{"formula": "clean strained-Si (001) surface (2×1, +1.5% in-plane strain)", "case": "reaction Si2H6(g) → SiH3* + SiH3* (dissociative adsorption; the two halves go to the two atoms of one dimer) at whichever two nearby dimer atoms give the lowest path (bare Si and bare Si), surface supercell of 2.44 nm²", "xc": "transition-state theory on RPBE//r²SCAN+rVV10", "remark": "r2SCAN+rVV10 missed its lab check on barriers; a lower path may exist", "log10 of the number of barrier crossings per second per free site from the gas at 1 Torr, 400 °C": -3.5, "log10 of the number of barrier crossings per second per free site from the gas at 1 Torr, 600 °C": -2.3, "log10 of the number of barrier crossings per second per free site from the gas at 1 Torr, 800 °C": -1.4, "log10 of the number of barrier crossings per second per free site from the gas at 1 Torr, 1000 °C": -0.8}
{"formula": "α-cristobalite SiO₂(101) surface with a single-silanol density of 4.9 nm⁻²", "case": "reaction O-Ta(NMe2)4* + H2O → O-Ta(NMe2)3(OH)* + HNMe2 (co-reactant's ligand exchange; following O-H* + Ta(NMe2)5 → O-Ta(NMe2)4* + HNMe2; the grafted Ta is bonded to one O of the surface), surface supercell of 1.63 nm²", "xc": "transition-state theory on r²SCAN+rVV10", "remark": "this method missed its lab check on barriers", "log10 of the number of barrier crossings per second per free site from the gas at 1 Torr, 400 °C": 4.7, "log10 of the surface reaction rate constant in s⁻¹, starting from the adsorbed state, at 100 °C": 9.5, "log10 of the surface reaction rate constant in s⁻¹, starting from the adsorbed state, at 200 °C": 10.1, "log10 of the surface reaction rate constant in s⁻¹, starting from the adsorbed state, at 300 °C": 10.4, "log10 of the surface reaction rate constant in s⁻¹, starting from the adsorbed state, at 400 °C": 10.7}
{"formula": "otherwise hydrogen-terminated Si(001) 2x1 surface", "case": "reaction NH3(g) → NH2* + H* (dissociative adsorption) at the two atoms of one dimer (bare Ge and bare Ge), surface supercell of 2.36 nm²", "xc": "transition-state theory on HSE06-D3(BJ)//r²SCAN+rVV10", "remark": "r2SCAN+rVV10 missed its lab check on barriers", "log10 of the number of barrier crossings per second per free site from the gas at 1 Torr, 400 °C": 1.5, "log10 of the number of barrier crossings per second per free site from the gas at 1 Torr, 600 °C": 1.8, "log10 of the number of barrier crossings per second per free site from the gas at 1 Torr, 800 °C": 1.9, "log10 of the number of barrier crossings per second per free site from the gas at 1 Torr, 1000 °C": 2.1, "log10 of the surface reaction rate constant in s⁻¹, starting from the adsorbed state, at 400 °C": 3.5, "log10 of the surface reaction rate constant in s⁻¹, starting from the adsorbed state, at 600 °C": 5.4}